First-principles data

## cubic SiC (3C, F-43m) with 6.25% of the carbon atoms replaced by titanium (3.0×10²¹ cm⁻³), periodic array of neutral dopants, at the undoped r2SCAN lattice, site symmetry 3m, no spin-orbit coupling
TASK on r²SCAN geometries results
remark: not checked against measurements; the valence band edge is ill-defined
average energy of the resonant Ti d level in the conduction band (VBM = 0): 4.26 eV
bottom of the Ti d level in the conduction band, measured from the valence band maximum: 2.63 eV
E$_{top}$ − E$_{VBM}$ for the Ti d level in the conduction band: 7.64 eV
Ti d-level occupancy (level in the CB): 0.0 %
percentage titanium character of the resonant Ti d level in the conduction band: 41 %